r²SCAN+rVV10 run on SiCl4 on the unhydrogenated diamond(100) (2×1) surface with symmetric C–C dimers, undissociated, 0.99 molecules/nm² (remark: a lower magnetic state wasn't used; at best metastable, as a reacted form is lower in r2SCAN+rVV10) finished: shortest nonbonded Cl···C distance between adsorbate Cl and surface C = 3.40 angstrom, largest change in d(Si–Cl) from the free to the adsorbed molecule = 0.004 angstrom